First-principles data

Zr3Al in Pm-3m, interstitial C next to a vacancy of Zr
functional: r²SCAN + defect scattering theory
remark: not checked against measurements; probably only metastable against splitting into two defects
dilute-limit defect resistivity per at.%: 51.2 μΩ cm per at.%

initially clean GaAs(110) after adsorption of 4.4 Br atoms per nm², removal of one surface atom as GaBr(g), 1.35 nm² cell
functional: rev-vdW-DF2//r²SCAN+rVV10
remark: not checked against measurements; a rebuilt layer, which a real surface needn't reach; an upper bound
energy required for removal at the least strongly held site found, any ligands being taken from the surface: 2.54 eV

P diffusion along the coincidence interface of Mo(001) with TiN(001), matched at 8:9 surface cells, rotated by 45°, TiN strained by -0.7% and -0.7%
functional: RPBE
remark: the same calculation in r2SCAN missed its lab check; an idealized interface
energy barrier for migration along [010] of the pair formed by P on a Mo site and a Mo vacancy: 2.34 eV
energy barrier for migration along [-100] of the pair formed by P on a Mo site and a Mo vacancy: 2.34 eV
Em^[010] (P interstitial/interstitialcy): 1.96 eV
Em^[-100] (P interstitial/interstitialcy): 1.96 eV

amorphous indium-gallium oxide (1:2 In:Ga), O atom (bonded to 3 Ga; 2.87 Å from the defect) at an O vacancy holding one H (charge +1; as H on metal; the missing O was bonded to 1 In and 3 Ga; nearest metals Ga at 1.9 Å, Ga at 1.9 Å, Ga at 2.2 Å, In at 2.3 Å and Ga at 3.4 Å)
functional: HSE06 on r²SCAN geometries
remark: such values missed their lab check; a learned potential made the glass
¹⁷O C_Q: -5.01 MHz

elementary step MoO2Cl2* → MoO2Cl* + Cl* on tetragonal MoSi2(112) (Si termination) with CH3 pre-adsorbed at 6.5 per nm², 1.24 nm² cell
functional: RPBE//rev-vdW-DF2
remark: the layer has a lower arrangement that the search missed; the surface itself rearranges; the layer rearranges into a higher form than its reference, and a lower one may exist; may include a further rebuilding of the surface
transition-state energy referenced to the vapour-phase reactant: 0.13 eV
coverage-induced shift of the transition-state energy from its clean-surface value, both relative to the gas phase: 1.33 eV

alpha-quartz GeO2 in P3121, Al on Ge's site next to Al on Ge's site, charge -1, spin 1/2, about C1 symmetry, nucleus: Al with 4 O at 1.72 to 1.83 Å, part of the defect, 1.83 Å from the atom with the most spin, mean of 2 alike
functional: DFT-HSE06
remark: the isotropic part lacks core polarization
²⁷Al principal hyperfine constant Aii (smallest in magnitude): -22.4 MHz
aluminum-27 A-tensor principal value ranked second by magnitude: -26.0 MHz
largest-magnitude principal value of the ²⁷Al hyperfine tensor: -26.3 MHz

a-C:H with a hydrogen content of 36 at.% (simulation cell C96H54), reaction C-C + HBr → C-Br + H-C of one molecule with one C-C bond, at one 1.58 Å bond picked for a low transition state, with the attacked C bonded to 1 H and 2 C, and the leaving C to 4 C at angles of 91°, 113° and 133° to the bond
functional: PBE0-D3(BJ) on r²SCAN+rVV10 geometries
remark: barely checked against measurements; the glass is a bond-switching model; probably about 0.2 eV too low, to judge by coupled cluster on molecules; the highest of 2 saddles
transition state energy ETS (referenced to the free gas and pristine glass): 0.35 eV
reaction barrier measured from the molecule's most stable state beside the bond: 0.87 eV

V_O defect in the interface region of SiO2 on Si(111), 1.9 Å into the amorphous SiO2 from interface 1, at a site bonded to 2 Si
functional: DFT-r2SCAN
remark: one site in one model; shallow levels aren't counted
most stable charge state over the full Si bandgap: 0.00 e